bulk AlF3 [R-3c], etch reaction AlF3(s) + H2(g) → AlHF2(g) + HF(g) by r²SCAN+rVV10 → net reaction energy per atom removed 5.05 eV